Simulation summary

Compound & Symmetry & System & Theory & Remark & Result & experiment \\
\hline
Fe3Pd3PtNi2 & Cm & - & PBEsol+DMFT & - & maximum PM-phase persistent d-shell moment 2.824 Bohr magnetons; maximum instantaneous local moment of a d shell 2.968 Bohr magnetons & - \\
monoclinic FeV$_{11}$ & C2/m & - & HSE06 & - & N(E) within ~0.4 eV of E$_F$ 1.038 states/eV per atom & - \\
ScTi2Fe3 & P4/mmm & (110) surface, 12.5 Å film & r2SCAN & doubtful & calculated band gap 0.0 eV & - \\
MgGa2 & - & (0001) film, about 10 Å thick, with In for the outermost Ga & TASK & doubtful & vacuum work function 4.1 eV & - \\
trigonal Br$_6$HfV & P-31m & neutral interstitial lithium (Li$_{i}$), 24-atom supercell & r2SCAN & - & calculated largest energy gap near the Fermi level 0.779 eV; calculated electronic gap between occupied and empty levels 0.000 eV & - \\
W5Ag2 & C2/m & (100) surface, 9.2 Å film & HSE12s & - & N(E) within ~0.2 eV of E$_F$ 0.484 states/eV per atom & - \\
Cr2TeO6 & P42/mnm & (001) surface, 13.7 Å film & r2SCAN & - & maximum local spin moment 2.572 Bohr magnetons & - \\
(110)-oriented cubic AgGaMgPt surface & F-43m & 4.5 Å thick film & HISS & doubtful: it includes the strain energy of another functional's geometry & surface energy per unit area 0.9 J/m^2 & - \\
MgCd5Se6 & R3 & S substituting for Se (site 2 of 4), 1 in 12 & HSE06 & - & calculated largest energy gap near the Fermi level 1.922 eV; calculated electronic gap between occupied and empty levels 1.922 eV & - \\
(100)-oriented tetragonal In$_3$Ru surface & P4$_2$/mnm & 7.0 Å thick film & vdW-DF3-opt2 & doubtful: it includes the strain energy of another functional's geometry & surface energy per unit area 1.5 J/m^2 & - \\
monoclinic Cu$_2$Ni$_5$ & C2/m & - & EAM (force field) & - & Debye temperature Θ$_D$ from the average sound velocity 447.1 K & - \\
(11-20)-oriented rhombohedral Ga$_2$In$_3$P$_4$Sb surface & R3m & 8.2 Å thick film & r2SCAN & - & nearest-neighbor distance averaged over all atoms 2.466 Å; vertical distance between the film's topmost and bottommost nuclei 7.886 Å; shortest nearest-neighbor distance 2.316 Å & - \\
(010)-oriented orthorhombic Cd$_3$SeTe$_4$Zn$_2$ surface & Imm2 & 8.8 Å thick film & r2SCAN & - & E$_{vac}$ − E$_{VBM}$ 5.5 eV & - \\
SrRuSi3 & I4mm & neutral Si vacancy (4-fold site), 25-atom cell & r2SCAN & - & mean outward NN displacement Δr around the defect 0.072 Å; max. displacement of host atoms 0.126 Å & - \\
(110)-oriented orthorhombic MoTa$_3$ surface & Imma & 7.9 Å thick film & r2SCAN & - & N(E) within ~0.2 eV of E$_F$ 1.041 states/eV per atom & - \\
orthorhombic Ir$_2$Si$_3$Ti$_3$ & Cmcm & silver-for-iridium substitution (Ag$_{Ir}$), 1-in-12 replacement & vdW-DF-cx & doubtful: it includes the strain energy of another functional's geometry & substitution energy E$_{sub}$ 2.2 eV & - \\
HfTiMn4 & F-43m & Mo substituting for Ti, 1 in 4 & r2SCAN & doubtful & N(E) within ~0.4 eV of E$_F$ 0.864 states/eV per atom; spin polarisation of the electronic states near the Fermi level 40.77 %; net spin magnetic moment per cell 20.17 Bohr magnetons; maximum local spin moment 1.854 Bohr magnetons & - \\
trigonal Al$_6$CuPt$_3$ & P3m1 & neutral interstitial boron (B$_{i}$), 40-atom supercell & PBEsol & - & N(E) within ~0.4 eV of E$_F$ 0.192 states/eV per atom & - \\
monoclinic Hf$_{11}$N$_{16}$Ti & Pm & - & HSE06 & - & average volume per atom 12 Å³ per atom & - \\
(110)-oriented tetragonal AgFeSc$_2$ surface & P4/mmm & 6.6 Å thick film & HISS+SOC & doubtful: it includes the strain energy of another functional's geometry & surface energy per unit area 1.8 J/m^2 & - \\
AgZn4 & C2/m & (001) surface, 11.6 Å film & HSEsol & - & vacuum work function 4.2 eV & - \\
cubic AgAlBaH$_6$ & F-43m & neutral missing aluminum atom (v$_{Al}$), 36-atom cell, μ$_i$ = μ$_i$(pure element) & PBEsol & - & formation energy E$_f$ 2.3 eV & - \\
FePd8CuNi & Cm & - & PET-OMat-S (machine-learned potential) & - & v$_t$ (polycrystal) 2.264 km s⁻¹; Debye temperature Θ$_D$ from the average sound velocity 310.4 K & - \\
In3AsS3 & Cm & (010) surface, 6.1 Å film & LDA & - & E$_{vac}$ − E$_{VBM}$ 5.7 eV & - \\
tetragonal O$_4$PtTi & I4$_1$md & phosphorus-for-oxygen substitution (P$_{O}$) (next to 2 Pt and 1 Ti), 1-in-24 replacement & r2SCAN & - & net spin magnetic moment per cell 1 Bohr magnetons; maximum local spin moment 0.369 Bohr magnetons & - \\
stibnite Sb2S3 & Pnma & As substituting for S (2-fold site), 1 in 24 & rVV10 & doubtful & calculated largest energy gap near the Fermi level 0.562 eV & undoped Sb2S3 (Pnma): band gap 1.78 eV (298 K, direct) \\
Sr2CaIn2As4 & C2/m & (010) surface, 8.5 Å film & PBEsol & - & E$_{vac}$ − E$_{VBM}$ 3.7 eV & - \\
tetragonal F$_6$Li$_2$Pt & P4$_2$/mnm & neutral missing fluorine atom (v$_{F}$) (site 1 of 2), 36-atom cell, μ$_i$ = μ$_i$(pure element) & SevenNet-0 (machine-learned potential) & - & formation energy E$_f$ 2.3 eV & - \\
orthorhombic AlCaGaZn$_2$ & Imm2 & - & r2SCAN & - & cell parameter a 4.107 Å; lattice parameter b 4.114 Å; lattice constant c 11.15 Å; mass density 4.716 g/cm³; nearest-neighbor distance averaged over all atoms 2.644 Å; shortest nearest-neighbor distance 2.465 Å & - \\
MnAl12 & Im-3 & Re substituting for Mn, 1 in 4 & PET-OMat-S (machine-learned potential) & - & substitution energy E$_{sub}$ -0.4 eV & - \\
tetragonal Al$_4$NiPt$_2$Ru & I4/mmm & cobalt-for-nickel substitution (Co$_{Ni}$), 1-in-4 replacement & HSEsol & - & N(E) within ~0.4 eV of E$_F$ 0.237 states/eV per atom & - \\
(100)-oriented tetragonal AuPSr surface & I4$_1$md & 10.7 Å thick film & HISS+SOC & doubtful: this k-mesh is coarse for a metal & vacuum work function 3.4 eV & - \\